Simulation summary

With r²SCAN, we obtain for CuAgY₂O₄ (P6̄m2) a density-of-states mass of conduction electrons of 0.99 mₑ, a conduction band effective density of states N_c at room temperature of 2.5e+19 per cm³, an energy offset of the second conduction band from the first of 1.25 eV, a m_h of 3.5 mₑ, a density-of-states mass m_d* for holes of 7.6 mₑ and an effective density of states in the valence band at room temperature of 5.2e+20 per cm³.